Ca8Pa7TeF48 in Fm-3m, (100) surface / GGA-PBEsol / surface formation energy 0.27 J m⁻²
BaSi(BO3)2 in R-3, (10-14) surface, atoms: as cut / r2SCAN+rVV10 / semi-local DFT ionization potential (IP) 7.47 eV / E$_{vac}$ − E$_{CBM}$ (semilocal DFT) 2.00 eV
LiNbO3-type ULiO$_{3}$ / r²SCAN / density 7.62 g/cm³ / decomposition energy ΔE$_{d}$ (compound minus competing phases) -33 meV per atom / atomisation energy per atom 6.30 eV per atom
Sn$_{2}$LiTe$_{3}$ in #164 / r2SCAN+rVV10 / magnetic moment per atom 0.00 Bohr magnetons per atom